{"formula": "RhCoAs₂S₂", "sg": "P2₁", "xc": "DFT-HSE06", "median of the energy distribution of optical transitions [eV]": 4.495, "energy of mixing ΔE_mix (reference states: RhAsS and CoAsS, both in space group P213) [meV per atom]": 13.01}